First-principles data

## CaAgBiS3 (P2_1/m)
r2SCAN shifted to the HSE06 gap results
refractive index at 589 nm in a direction 33° from the a axis: 3.08
real part of the refractive index for E ∥ b at 589 nm: 3.21
index of refraction at 589 nm for light polarized 21° from the c-axis: 3.26

## BaRhPdAl5 (Imm2)
r2SCAN results
Re(ε) at 633 nm: -5.8
imaginary part of the dielectric function at 633 nm: 12

## Sc5Al3 (I4/mmm)
r2SCAN results
nearest-neighbour Sc–Al distance: 2.92 Å
nearest-neighbour spacing d(Sc–Sc): 3.10 Å

## HfZr6Al (P4/mmm)
r2SCAN results
ε″ (interband, 3 eV): 15
ε″ (interband, 5 eV): 7.3

## ordered SnSe0.5S1.5 (P-1)
r2SCAN+rVV10 results
stiffness coefficient c44: 44.9 GPa
stiffness coefficient c55: 14.9 GPa
stiffness coefficient c66: 15.9 GPa
stiffness coefficient c14: -1.8 GPa
stiffness coefficient c15: -1.7 GPa
stiffness coefficient c16: 1.8 GPa

## CsRbTe5 (Cm)
HSE06 results
calculated direct band gap: 1.23 eV
calculated energy gap including spin-orbit interaction: 0.86 eV
calculated minimum direct band gap with spin-orbit coupling: 1.16 eV

## Al(OH)2Cl·2H2O (C2/c)
r2SCAN+rVV10 results
aluminum 3p occupation number per atom: 0.7
occupied Al 3p band centre relative to the VBM: -3.90 eV
oxygen 2p occupation number per atom: 5.1
occupied O 2p band centre relative to the VBM: -3.28 eV
hydrogen 1s occupation number per atom: 0.4
occupied H 1s band centre relative to the VBM: -6.22 eV

## BaIr2GaGe (I4mm)
r2SCAN results
C_abs/V of a small sphere in water (400–700 nm): 16 μm²/μm³
C_abs/V of a small sphere in water (700–1350 nm): 6.2 μm²/μm³

## Ti2Ni2Al (P42/mnm)
r2SCAN results
remark: metallic, and in good metals electrons carry most of the heat
B/G ratio: 2.49
speed of sound (longitudinal): 6.57 km s⁻¹
shear sound velocity: 3.36 km s⁻¹
average sound velocity: 3.77 km s⁻¹
TD: 468 K
minimal lattice thermal conductivity (k_min): 1.3 W/(m K)

## C12H8CdN2O3S2 (P-1)
r2SCAN+rVV10 shifted to the HSE06 gap results
n (λ = 589 nm, E nearly ⊥ bc): 1.73
refractive index for 589 nm light polarised at an angle of 30° to the b-axis: 2.04
index of refraction at 589 nm for light polarized 15° from the c-axis: 2.28

## Tl2Mn2VTe6 (C2/m)
r2SCAN+rVV10 results
on-site magnetic moment m_Mn: 3.93 Bohr magnetons
on-site magnetic moment m_V: 2.20 Bohr magnetons

## Ti3Fe2In (P4/mmm)
r2SCAN results
average Ti Bader charge: 1.13 e
average Fe Bader charge: -1.26 e
average In Bader charge: -0.85 e